## Co1 Mn2 Sn1 (space group F-43m, cubic), titanium dopant on a manganese site (next to 4 Mn and 4 Sn), substitution level 1/16
HSE06 results
remark: doubtful: it includes the strain energy of another functional's geometry
substitution energy: -0.03 eV

## Au1 Ga1 (space group P63/mmc, hexagonal)
r²SCAN results
E_f: -0.19 eV/atom

## MAX-phase Ti2GaN, chromium dopant on a gallium site, substitution level 1/8
r²SCAN results
unit-cell parameter a: 2.990 Å
lattice parameter c: 13.36 Å
avg. dopant–NN distance (12 neighbors): 2.898 Å
relative variation of the volume per atom: 0.324 %

## CaB2C2 (space group I4/mcm), (100) surface, 10.7 Å film
HSE12 results
ionization potential (IP): 5.60 eV

## Au1 Sb3 Sn4 (space group Pmn21, orthorhombic), (010) surface, film thickness 8.0 Å
r2SCAN+SOC results
electron affinity (EA): 4.29 eV

## Co4NiCu (space group P-6), Pd substituting for Cu, 1 in 6
AM05 results
electronic DOS in a window of about ±0.4 eV centered on the Fermi energy: 1.047 states/eV per atom
electron spin polarization in an energy window around E_F: -67.48 %
maximum atom-resolved spin moment: 1.658 μ_B

## Al3 Ni2 Pt1 (space group P-3m1, trigonal)
r²SCAN results
calculated E_gap: 0.00 eV

## Co6 Ir1 Ta1 (space group P4/mmm, tetragonal), indium dopant on an iridium site, substitution level 1/4
r²SCAN results
unit-cell parameter a: 3.619 Å
lattice parameter c: 7.363 Å
avg. dopant–NN distance (12 neighbors): 2.618 Å
relative variation of the volume per atom: 0.766 %

## PdIn2 (space group Fm-3m), (111) surface, 7.3 Å film
r2SCAN+D3(BJ) results
remark: doubtful
electronic DOS in a window of about ±0.2 eV centered on the Fermi energy: 0.464 states/eV per atom

## Ga2 Ir1 Ru1 Sr1 (space group I-4m2, tetragonal), (100) surface, film thickness 10.6 Å
PBEsol results
WF: 3.94 eV

## SrPb4Se5 (space group Immm)
PET-OMat-S (machine-learned potential) results
E_f: -0.86 eV/atom

## F2 Mn1 S2 Sr2 (space group P-4m2, tetragonal)
r2SCAN+rVV10 results
maximum atom-resolved spin moment: 4.238 μ_B

## Al3 Mn1 Si2 Y3 (space group P-62m, hexagonal)
r²SCAN results
remark: not the ground state
magnetic moment: 0.26 μB/atom

## AgC2N2H4S (space group P-1), Cd substituting for Ag, 1 in 6
PBEsol results
unit-cell parameter a: 6.045 Å
b lattice parameter: 6.326 Å
lattice parameter c: 7.207 Å
avg. dopant–NN distance (2 neighbors): 2.439 Å
relative variation of the volume per atom: 2.669 %

## Ga2BN3 (space group Imm2)
HSE06 results
calculated smallest direct gap: 4.099 eV

## NbMo3Se6Te2 (space group P1), As substituting for Te (next to 1 Mo and 2 Nb), 1 in 4
rVV10 results
remark: doubtful: it relaxed to a cell whose proportions differ from the given one's by over 8%
electronic DOS in a window of about ±0.4 eV centered on the Fermi energy: 0.378 states/eV per atom

## Cr1 F6 La1 (space group Fm-3m, cubic)
r²SCAN results
V/N: 19.0 Å³ per atom

## Al3 Pt1 Y4 (space group Pmm2, orthorhombic), neutral vacancy on the yttrium sublattice (next to 6 Al and 1 Pt), 32-atom cell, chemical potentials of the pure elements
r2SCAN-L results
remark: doubtful: it includes the strain energy of another functional's geometry
E_f: 2.68 eV

## Cd5 Se5 Te1 Zn1 (space group P3, trigonal), arsenic dopant on a selenium site (site 2 of 3), substitution level 1/15
HSE06 results
calculated largest energy gap near the Fermi level: 0.950 eV
calculated HOMO-LUMO gap: 0.000 eV
net magnetic moment of the simulation cell (spin only): 1 μ_B
maximum atom-resolved spin moment: 0.233 μ_B

## Cu2 Ge1 S3 (space group Imm2, orthorhombic), cadmium dopant on a copper site, substitution level 1/10
LDA results
electronic DOS in a window of about ±0.4 eV centered on the Fermi energy: 0.135 states/eV per atom

## ordered In0.5Al0.5Sb (space group P-4m2, tetragonal), (100) surface, film thickness 20.2 Å
PET-OMAD-S (machine-learned potential) results
surface energy γ: 0.49 J/m^2

## LaPdGe2Si, (100) film, about 11 Å thick (on the ordered crystal's own axes), with Y for the outermost La
PBEsol results
electronic DOS in a window of about ±0.2 eV centered on the Fermi energy: 0.339 states/eV per atom

## YFe4P12 (space group Im-3), Se substituting for P, 8.33% Se
PBEsol results
remark: doubtful: the average over energy may be far from the value at the Fermi level itself, and can even change the other way
electronic DOS in a window of about ±0.4 eV centered on the Fermi energy: 0.128 states/eV per atom

## Ba1 Ga2 Mg5 (space group Immm, orthorhombic), neutral vacancy on the barium sublattice, 32-atom cell, chemical potentials of the pure elements
PBEsol results
E_f: 3.06 eV

## TiSnPtS6 (space group R3), sheet, 3 layers
HSEsol results
remark: doubtful: the cells may differ in a second way, such as a distortion that only some of them made, so their differences needn't come from the stated change
ionization potential (IP): 7.05 eV

## Cd1 Pb1 Sn1 Te3 (space group Imm2, orthorhombic), (010) surface, film thickness 12.6 Å
r²SCAN results
surface energy γ: 0.16 J/m^2

## LaZnPO (space group P4/nmm), (100) surface, 10.0 Å film
PBEsol results
electron affinity (EA): 3.02 eV

## Al1 As5 Ga5 Sb1 (space group Cm, monoclinic), phosphorus dopant on an antimony site, substitution level 1/4
r²SCAN results
unit-cell parameter a: 6.998 Å
b lattice parameter: 12.14 Å
lattice parameter c: 7.001 Å
avg. dopant–NN distance (4 neighbors): 2.400 Å
relative variation of the volume per atom: -1.512 %

## Ru1 Sb1 Zr1 (space group F-43m, cubic)
HSE06 results
electronic DOS in a window of about ±0.2 eV centered on the Fermi energy: 1.090 states/eV per atom
mean magnitude of the group velocity on the Fermi surface: 3.441 10⁵ m/s

## Ge2Te3S (space group C2)
PBEsol results
v_t (polycrystal): 1.479 km s⁻¹
θ_D from elastic constants: 158.1 K

## Cr3 Ru4 V1 (space group Im-3m, cubic)
LDA results
remark: doubtful: it includes the strain energy of another functional's geometry
E_mix (ref. VRu and CrRu, both Pm-3m): -7.262 meV atom⁻¹

## Ga1 In3 P1 Sb3 (space group Cm, monoclinic)
r2SCAN+SOC results
calculated E_gap: 0.00 eV